First-principles data

compound, space group, system, method, remark, result
β-Si3N4(0001) with 6.0 NH2 and 6.0 NH per nm², -, "band of the antisymmetric N-H stretch of hydrogen-bonded NH2 bonded to Si (mixed with the antisymmetric N-H stretch of weakly hydrogen-bonded NH2 bonded to Si; one mode per cell) at the reacting site after the step Ru(dmbd)(CO)3 → Ru(dmbd)(CO)2* + CO (dmbd = 2,3-dimethylbutadiene), 1.5 nm² cell", rev-vdW-DF2, not checked against measurements; the product may have lower forms, I_IR per cell (E ⊥ surface) 53 km/mol
cubic scandium oxide, Ia-3, "zirconium–vacancy defect pair (Zr_Sc–V_O), lowest-energy structure taken separately for each charge", HSE06, not checked against measurements, "algebraically smallest eigenvalue of P_ij, the elastic dipole tensor, in the +1 charge state with E_F at the valence-band edge (positive if the crystal expands) 0.6 eV; P_2 (principal elastic dipole components ordered P_1 ≤ P_2 ≤ P_3, positive = expansive), q = +1, E_F = E_VBM 2.0 eV; most positive principal value of the elastic dipole tensor for charge state +1, Fermi level pinned at the VBM (positive for an expansive defect) 2.6 eV"
monoclinic HfO2, P21/c, "Al on Hf's site next to W on Hf's site, charge -1, spin 1, about C1 symmetry, nucleus: Hf with 7 O at 2.03 to 2.26 Å, 3.57 Å from the atom with the most spin", DD-PBE0 on HSE06 geometries, -, Voronoi spin population of the atom 0.003 electrons
Si–Si oxidation by ClO⁻(aq) in silicon modeled as the SiHF2-SiH3 cluster, -, "3 extra explicit H2O, [etchant] = 1 M, multistep oxidation pathway", ωB97M-V/SMD//B3LYP-D4, "this method missed its lab check; another path, with a much lower barrier, may be taken instead; a deeper minimum may come first, from which it would be higher; rough, as its top isn't a saddle; only the oxidant's O transfer was searched, and its Cl transfer may be much faster", "maximum Gibbs energy rise from the reactants or any minimum to a later transition state at 25 °C 32.8 kJ mol⁻¹; common logarithm of the transition-state theory (TST) rate per bond per second in 1 molar etchant at 25 °C 7.0; common logarithm of the per-bond second-order rate constant k_2 in L mol⁻¹ s⁻¹ (Eyring theory, 25 °C, infinite dilution) 7.0"
elementary step CH3CH(CH3)OH* → CH3CH(CH2)OH* + H* on PF3-covered Mo(110) with 3.6 preadsorbed PF3 per nm², -, slab cell with a surface area of 1.12 nm², rev-vdW-DF2, -, "transition-state C–H bond length for the bond being broken 1.51 Å; ν_imag of the transition state (magnitude, slab frozen) 986 1/cm; transition-state net Bader charge of the adsorbate -0.28 e; ZPE difference between transition state and initial state -0.16 eV"
"amorphous mixed oxide of indium, gallium and zinc in the atomic proportions 2:1:3", -, "In atom (with a share of the trapped electrons; neighbours O at 2.06, 2.18 and 2.19 Å; nearest metal In at 2.74 Å; 4.54 Å from the defect) at interstitial H (charge -1; as a hydroxyl; nearest metals Zn at 2.4 Å, Zn at 2.5 Å, Ga at 2.5 Å, In at 2.8 Å and Ga at 3.0 Å)", LAK on r2SCAN geometries, "such values missed their lab check, which had only other elements; a learned potential made the glass; metals trap two of the electrons, and in HSE06 such forms are almost never as stable as charge +1; includes a lasting rearrangement of the glass", ¹¹⁵In quadrupolar coupling constant C_Q -342 MHz; EFG tensor asymmetry 0.87
C at an interstitial site near the interface between (1-100)-oriented 4H-SiC and its SiO2 overlayer, -, "located 1.1 Å inside the amorphous SiO2 layer from interface 1, coordinated by 1 C + 1 O at charge +2 and by 1 O at charge -2", r²SCAN, one site in one model; one charge is only metastable; includes a wider rearrangement of the stack; its rebonding leaves an atom further out short of a bond; the same calculation in HSE06 missed its lab check, "trap energy E_T − E_V for the +2/+1 transition, with E_V of 4H-SiC -0.77 eV; trap energy E_T − E_V for the -1/-2 transition, with E_V of 4H-SiC 2.99 eV"
cubic CoSi2 (cobalt disilicide), Fm-3m, "cleavage along the (211) plane, cubic fluorite lattice, fracture between atomic layers initially separated by 1.08 Å, both terminating layers containing cobalt and silicon", RPBE on rescaled r2SCAN geometries, not checked against measurements, "relaxed work of separation W_sep in the 1×1 surface cell (both surfaces combined) 3.27 J m-2; unrelaxed cleavage energy (total for both faces) 3.54 J m-2; ideal cleavage strength (rigid separation, estimated at the opening where the r2SCAN stress peaks) 26.7 GPa"
wurtzite GaN with Ca on 18.8% of the cation sites and compensating vacancies on 6.25% of the N sites, -, "stress-free, one quasi-random Ga39Ca9N45 cell, single domain", LDA, "the same calculation in r2SCAN+rVV10 missed its lab check; the gap is narrow, which makes responses unsure", "d33 7.2 pm/V; d31 -3.3 pm/V; d15 -5.5 pm/V; d33,f piezo coefficient of a clamped thin film (c-axis direction) 4.82 pm/V"
gaseous CFBrI, -, name: bromofluoroiodomethyl radical, binary-encounter-Bethe (BEB) theory on G0W0 levels//ωB97X-D3(BJ), this method missed its lab check, maximum total electron ionization cross section σ_max 12.0 Å²
OH-terminated α-cristobalite SiO2(101) with 4.9 OH nm⁻² as single silanols, -, "reaction Zn-O-H* + GaMe3 → Zn-O-GaMe2* + CH4 (next cycle's ligand exchange; following O-H* + ZnMe2 → O-ZnMe* + CH4 and then O-ZnMe* + H2O → O-Zn(OH)* + CH4; the grafted Zn is bonded to one O and one OH of the surface), A_cell = 1.63 nm²", r2SCAN+rVV10, -, slab HOMO energy vs. vacuum before reaction -7.45 eV; slab LUMO energy relative to vacuum before the reaction step -1.85 eV; outward dipole moment of the cell at the transition state relative to the unreacted surface 0.10 e Å
4H-silicon carbide, P63mc, "magnesium–oxygen defect pair (Mg_Si–O_i), 4H polytype, charge -1, spin 1/2, on the quasi-cubic site of Si, about Cs symmetry, nucleus: Si with 1 O at 1.63 Å and 3 C at 1.84 to 1.85 Å, 2.63 Å from the atom with the most spin", r2SCAN on HSE06 geometries, -, Voronoi spin population of the atom 0.015 electrons